Computed values

Calculations on interstitial H at the coincidence interface of C54 TiSi2(001) with Ti-terminated TiN(111) (one solute atom per 1.38 nm², matched at 7:19 surface cells, rotated by 4.2°, TiN strained by -3.1% and -3.6%, with a the shortest axis and c the longest) with RPBE (remark: the same calculation in r2SCAN missed its lab check; an idealized interface, with no sites tried inside the TiN; the host has moments that may be an artifact; the interface was relaxed in a higher electronic state; the conductor would break within itself first) yield a Rice-Wang strengthening energy per solute atom (positive = strengthening, negative = embrittling), solute remaining on the TiN surface of -0.80 eV.
With ωB97X-D3(BJ), we obtain for gaseous GaH3(py) (name: trihydrido(pyridine)gallium) a central atom–ligand distance d(Ga–H) of 1.584 angstrom, a r(Ga-N) of 2.118 angstrom, a narrowest H–Ga–H angle of 117 degrees, a maximum bond angle θ(H-Ga-H) of 118 degrees, a smallest ∠(H–Ga–N) of 98 degrees and a largest ∠H–Ga–N of 100 degrees.
With scalar-relativistic r2SCAN, we obtain for a free pair of neutral rhodium and mercury atoms (lowest electronic state found, relative to the separate atoms) (remark: not checked against measurements) an interaction energy at a separation of 2.6 Å of -0.528 eV.
With r2SCAN-D4//ωB97X-D3(BJ), we obtain for the gas-phase electron-impact dissociative ionization WO2Br2 + e⁻ → O⁺ + WOBr2 + 2e⁻ (remark: not checked against measurements; a ground state's spin is unsure) an E_th (thermochemical, 0 K) of 20.99 eV.
With r2SCAN, we obtain for W (space group Im-3m) (in biaxial tension in (110), equal strains in the plane, free along its normal) a stored elastic energy when biaxially strained by 0.8% of 3.6 meV per atom, a stored elastic energy when biaxially strained by 2% of 21.5 meV per atom, a stored elastic energy when biaxially strained by 4% of 79.7 meV per atom, a stored elastic energy when biaxially strained by 6% of 166.5 meV per atom and a stored elastic energy when biaxially strained by 8% of 273.4 meV per atom.
With DLPNO-CCSD(T)/CBS//B3LYP-D4 plus ωB97M-V/SMD solvation with no outer waters, we obtain for the aqueous equilibrium [Bi(H2O)8]³⁺ + Cl⁻ ⇌ [BiCl(H2O)7]²⁺ + H2O (remark: the same calculation in ωB97M-V/SMD missed its lab check; the method's mean absolute error on like measurements is 9.5 log units) a log K for binding at 25 °C of 14.6.
With ωB97M-V//ωB97X-D3(BJ), we obtain for the gas-phase abstraction Ru(C6H6)(chd) + NH2 → Ru(cyclo[CH2CHCHCHCHCH])(C6H6) + NH3 (chd: 1,3-cyclohexadiene) (remark: this method missed its lab check on transition metals' reaction enthalpies) a ΔH_rxn at 298 K of -94.2 kJ/mol, a Gibbs free energy of the products relative to the reactants at 100 °C and 1 bar of -95.7 kJ/mol, a Gibbs free energy of the products relative to the reactants at 200 °C and 1 bar of -96.1 kJ/mol, a Gibbs free energy of the products relative to the reactants at 300 °C and 1 bar of -96.6 kJ/mol and a Gibbs free energy of the products relative to the reactants at 400 °C and 1 bar of -97.1 kJ/mol.
Calculations on the reaction O-H* + MoOF4 → O-MoF4(OH)* on TiN(111) with a full monolayer of O at the next-layer N lattice sites and 1/3 ML H bonded to O (0.93 nm² cell, gas at 10 Pa) with transition-state theory on r2SCAN+rVV10 (remark: this method missed its lab check on sticking probabilities; crowded by its periodic images; the adsorbed molecule is an ion; the product can fall back, so it assumes a further step that takes 1 s) yield a log10 of the net turnover frequency in s⁻¹ at 150 °C, neglecting competing reactions of -3.9, a log10 of the net turnover frequency in s⁻¹ at 250 °C, neglecting competing reactions of -3.3, a log10 of the net turnover frequency in s⁻¹ at 350 °C, neglecting competing reactions of -2.9 and a log10 of the net turnover frequency in s⁻¹ at 450 °C, neglecting competing reactions of -3.5.
Calculations on the formation of Cl⁺ and SiI3 by cleavage of the rearranged molecular ion SiClI3⁺ in the gas phase with ωB97M-V//ωB97X-D3(BJ) (remark: not checked against measurements) yield a dissociation energy (T = 0 K) of 8.05 eV.
With LC-ωPBE-D3(BJ)/SMD//B3LYP-D4, we obtain for the aqueous cleavage of the Ge-H bond of Ge(SiH3)(OH)2-H (a cluster model of SiGe) by F⁻ (3 further explicit waters, etchant at 1 mol/L, associative path) (remark: this method missed its lab check; in ωB97M-V/SMD it lies below a neighboring minimum, so is no barrier from that side) a G(TS3, H transfer) − G(isolated reactants) at 25 °C of 143.7 kJ/mol.
With ωB97X-D3(BJ), we obtain for gaseous TiF(NH3) (name: amminefluorotitanium) (remark: a ground state's spin is unsure) a r(Ti-F) of 1.850 angstrom, a r(Ti-N) of 2.290 angstrom and a F–Ti–N angle of 179 degrees.
With transition-state theory on rev-vdW-DF2//r2SCAN+rVV10, we obtain for Mo(CO)6 adsorbed on a full inhibitor layer of 1-hexyne (bound by BuCCH → C6H9* + ½ H2; 5.9 per nm²) on clean (110) surface of molybdenum (1.54 nm² cell, gas at 10 Pa) (remark: not checked against measurements; with estimated vibrations) a log₁₀ of the equilibrium fractional surface coverage of the undissociated molecule at 250 °C, reactions excluded of -10.7.